First-principles data

| crystal | symmetry | system | functional | remark | result |
|---|---|---|---|---|---|
| W2BaTeO9 | P21 | antisite tellurium on the barium sublattice, in the growth that favours it most | r2SCAN with HSE06 band edges | further charges may be stable | formation energy with Fermi level at valence band top (charge +4) -5.33 eV; formation energy with Fermi level at valence band top (charge +3) -3.70 eV; formation energy with Fermi level at valence band top (charge +2) -3.77 eV; formation energy with Fermi level at valence band top (charge +1) -0.76 eV; formation energy with Fermi level at valence band top (charge 0) 2.08 eV |
| CaBi2Ta2O9 | Cmc21 | W on Ta's site, in the growth that favours it most | r2SCAN with HSE06 band edges | - | formation energy with Fermi level at valence band top (charge +1) -2.40 eV; formation energy with Fermi level at valence band top (charge 0) 1.02 eV; formation energy with Fermi level at valence band top (charge -1) 5.02 eV |
| rhombohedral BaTiO3 | R3m | Co on Ba's site, in the growth that favours it most | r2SCAN with HSE06 band edges | - | formation energy with Fermi level at valence band top (charge +3) -1.07 eV; formation energy with Fermi level at valence band top (charge +2) -1.49 eV; formation energy with Fermi level at valence band top (charge +1) 0.07 eV; formation energy with Fermi level at valence band top (charge 0) 1.75 eV |
| double perovskite YSr2SbO6 | - | magnesium incorporated on the yttrium sublattice, in the growth that favours it most | r2SCAN with HSE06 band edges | - | formation energy with Fermi level at valence band top (charge +2) -0.46 eV |
| Ba2P2TeO9 | P-1 | antisite tellurium on the barium sublattice, site 2i at 0.37 0.81 0.42, in the growth that favours it most | r2SCAN with HSE06 band edges | - | formation energy with Fermi level at valence band top (charge +1) -0.82 eV |
| HfO2 | Pca21 | B on Hf's site, in the growth that favours it most | r2SCAN with HSE06 band edges | - | formation energy with Fermi level at valence band top (charge +3) 0.76 eV; formation energy with Fermi level at valence band top (charge +2) 1.31 eV; formation energy with Fermi level at valence band top (charge +1) 2.03 eV; formation energy with Fermi level at valence band top (charge 0) 3.10 eV; formation energy with Fermi level at valence band top (charge -1) 4.30 eV |
| Bi2Sr2O7 | Imma | strontium self-interstitial, in equilibrium with the phases into which the crystal would decompose | r2SCAN with HSE06 band edges | further charges may be stable | formation energy with Fermi level at valence band top (charge +2) -0.31 eV; formation energy with Fermi level at valence band top (charge +1) 1.31 eV |
| strontium lanthanum gallate | I4mm | nitrogen incorporated on the oxygen sublattice, site 4b at 0 0.5 0.15, in the growth that favours it most | r2SCAN with HSE06 band edges | - | formation energy with Fermi level at valence band top (charge +2) -0.41 eV |
| zirconia | P42/nmc | palladium interstitial, in the growth that favours it most | r2SCAN with HSE06 band edges | further charges may be stable | formation energy with Fermi level at valence band top (charge +2) -0.83 eV |
| RhYLa2O6 | P21/c | holmium incorporated on the lanthanum sublattice, in the growth that favours it most | r2SCAN with HSE06 band edges | - | formation energy with Fermi level at valence band top (charge 0) 0.70 eV |
| scheelite-type barium tungstate | - | hydrogen interstitial, in the growth that favours it most | r2SCAN with HSE06 band edges | - | formation energy with Fermi level at valence band top (charge +1) -1.96 eV; formation energy with Fermi level at valence band top (charge 0) 2.83 eV; formation energy with Fermi level at valence band top (charge -1) 6.35 eV |
| tungsten trioxide | P-421m | fluorine incorporated on the oxygen sublattice, site 4e at 0.24 0.74 0.51, in the growth that favours it most | r2SCAN with HSE06 band edges | further charges may be stable; The perfect crystal gains by a distortion that a defect or a carrier set off in another calculation, so it is probably unstable at 0 K, and these numbers are for the undistorted form; Its formation energy is below zero at every Fermi level, so either the crystal takes up this defect in bulk, or a competing phase that would limit it isn't listed | formation energy with Fermi level at valence band top (charge 0) -0.17 eV |